First-principles data

r2SCAN meta-GGA run on hexagonal DyCuSn [P63mc, no. 186] finished: ρ = 8.96 g/cm3, formation energy ΔEcp relative to the most competing phases = -84 meV per atom, total DOS at the Fermi energy = 0.12 per eV per atom
r2SCAN meta-GGA run on Mg2Te3O8 [C2/c] finished: ρ = 4.92 g/cm3, formation energy ΔEcp relative to the most competing phases = -28 meV per atom, atomisation energy per atom = 4.28 eV atom⁻¹
r²SCAN+U run on orthorhombic Gd4Mo4O11 [Pbam, no. 55] finished: ρ = 7.65 g/cm3, formation energy ΔEcp relative to the most competing phases = 112 meV per atom
r²SCAN+rVV10 run on rhombohedral Sn2SeBr2 [R-3m, no. 166] finished: ρ = 5.10 g/cm3, formation energy ΔEcp relative to the most competing phases = 61 meV per atom, atomisation energy per atom = 3.12 eV atom⁻¹
r²SCAN+rVV10 run on CuHg2AlS4 [I-42m] finished: ρ = 5.96 g/cm3, formation energy ΔEcp relative to the most competing phases = 35 meV per atom, atomisation energy per atom = 3.28 eV atom⁻¹
r2SCAN meta-GGA run on monoclinic Ti3Ta2C4 [C2/m, no. 12] finished: ρ = 8.78 g/cm3, formation energy ΔEcp relative to the most competing phases = 8 meV per atom, atomisation energy per atom = 7.63 eV atom⁻¹, total DOS at the Fermi energy = 0.26 per eV per atom
r²SCAN+rVV10 run on tetragonal Tl2ZnSnS4 [I-42m, no. 121] finished: ρ = 6.16 g/cm3, formation energy ΔEcp relative to the most competing phases = 30 meV per atom, atomisation energy per atom = 3.37 eV atom⁻¹
DFT (PBEsol) run on hexagonal ScHfSn [P63/mmc, no. 194] finished: ρ = 9.02 g/cm3, formation energy ΔEcp relative to the most competing phases = 75 meV per atom, total DOS at the Fermi energy = 1.29 per eV per atom
r2SCAN meta-GGA run on trigonal Fe7Co2 [P-3m1, no. 164] finished: ρ = 8.22 g/cm3, formation energy ΔEcp relative to the most competing phases = 11 meV per atom, atomisation energy per atom = 4.78 eV atom⁻¹, total DOS at the Fermi energy = 0.33 per eV per atom
r2SCAN meta-GGA run on tetragonal DyIr2Si2 [P4/nmm, no. 129] finished: ρ = 12.13 g/cm3, formation energy ΔEcp relative to the most competing phases = 29 meV per atom, total DOS at the Fermi energy = 0.43 per eV per atom
r2SCAN meta-GGA run on orthorhombic Mg3WN4 [Pmn21, no. 31] finished: ρ = 5.07 g/cm3, formation energy ΔEcp relative to the most competing phases = -149 meV per atom, atomisation energy per atom = 5.11 eV atom⁻¹
r2SCAN meta-GGA run on monoclinic BaCrF7 [P21/c, no. 14] finished: ρ = 3.79 g/cm3, formation energy ΔEcp relative to the most competing phases = -10 meV per atom, atomisation energy per atom = 4.35 eV atom⁻¹
r2SCAN meta-GGA run on monoclinic HfTi2C [C2/m, no. 12] finished: ρ = 7.52 g/cm3, formation energy ΔEcp relative to the most competing phases = 119 meV per atom, atomisation energy per atom = 6.29 eV atom⁻¹, total DOS at the Fermi energy = 0.69 per eV per atom
r²SCAN+U run on hexagonal Li2Co3NbO8 [P63mc, no. 186] finished: ρ = 5.23 g/cm3, formation energy ΔEcp relative to the most competing phases = 36 meV per atom
r2SCAN meta-GGA run on monoclinic Sc6N5 [C2/m, no. 12] finished: ρ = 4.09 g/cm3, formation energy ΔEcp relative to the most competing phases = -18 meV per atom, atomisation energy per atom = 6.38 eV atom⁻¹, total DOS at the Fermi energy = 0.20 per eV per atom
r2SCAN meta-GGA run on cubic Lu2MgS4 [Fd-3m, no. 227] finished: ρ = 5.08 g/cm3, formation energy ΔEcp relative to the most competing phases = -13 meV per atom, atomisation energy per atom = 5.32 eV atom⁻¹
r2SCAN meta-GGA run on MgCdZn2S4 [I-4] finished: ρ = 3.79 g/cm3, formation energy ΔEcp relative to the most competing phases = 17 meV per atom, atomisation energy per atom = 3.29 eV atom⁻¹
r2SCAN meta-GGA run on MoFeB [Pnma] finished: ρ = 8.57 g/cm3, formation energy ΔEcp relative to the most competing phases = 44 meV per atom, atomisation energy per atom = 5.83 eV atom⁻¹, total DOS at the Fermi energy = 0.50 per eV per atom
r2SCAN meta-GGA run on orthorhombic CaGa2Te4 [Cccm, no. 66] finished: ρ = 5.13 g/cm3, formation energy ΔEcp relative to the most competing phases = 28 meV per atom, atomisation energy per atom = 3.22 eV atom⁻¹
r2SCAN meta-GGA run on orthorhombic Hf4MnN2 [Cmcm, no. 63] finished: ρ = 12.84 g/cm3, formation energy ΔEcp relative to the most competing phases = 62 meV per atom, atomisation energy per atom = 6.60 eV atom⁻¹, total DOS at the Fermi energy = 0.39 per eV per atom
r2SCAN meta-GGA run on monoclinic SrLaZnRuO6 [P21, no. 4] finished: ρ = 6.55 g/cm3, formation energy ΔEcp relative to the most competing phases = -16 meV per atom, atomisation energy per atom = 5.45 eV atom⁻¹
vdW-DF-cx run on rhombohedral Sb4Te2S [R-3m, no. 166] finished: ρ = 6.26 g/cm3, formation energy ΔEcp relative to the most competing phases = 8 meV per atom, total DOS at the Fermi energy = 0.02 per eV per atom
r²SCAN+rVV10 run on orthorhombic Cu2CdSiTe2Se2 [Fmm2, no. 42] finished: ρ = 5.71 g/cm3, formation energy ΔEcp relative to the most competing phases = 32 meV per atom, atomisation energy per atom = 3.41 eV atom⁻¹
r2SCAN meta-GGA run on hexagonal MgHg3In2 [P-6m2, no. 187] finished: ρ = 9.75 g/cm3, formation energy ΔEcp relative to the most competing phases = 52 meV per atom, atomisation energy per atom = 1.36 eV atom⁻¹, total DOS at the Fermi energy = 0.36 per eV per atom